Computed values

Rb2I3BrF2 in #38, Amm2 order with 0% unlike pairs | PBEsol (remark: doubtful) | hole mass (harmonic mean over directions) 0.956 m_e
Na3Ba3As2Bi in #189, at 4.5 GPa | PBEsol | hole mass (harmonic mean over directions) 0.198 m_e
C5H4O3 in #14 | vdW-DF2 (remark: doubtful) | hole mass (harmonic mean over directions) 6.488 m_e
Ge4Sn2Te3Se3 in #12 | r²SCAN (remark: doubtful: the gap is so narrow that the bands may be inverted) | hole mass (harmonic mean over directions) 0.056 m_e
Pb2YSbO6 in #225, on the lattice of Ba2YSbO6 | PBEsol (remark: doubtful) | hole mass (harmonic mean over directions) 1.677 m_e
CuGaCl3Br in P1 | PBEsol+D3(BJ) (remark: doubtful) | hole mass (harmonic mean over directions) 3.145 m_e
Bi2InSbTe6 in #6 | TASK | hole mass (harmonic mean over directions) 0.244 m_e
Kr in #194, at 1.5 GPa | rVV10 | hole mass (harmonic mean over directions) 1.387 m_e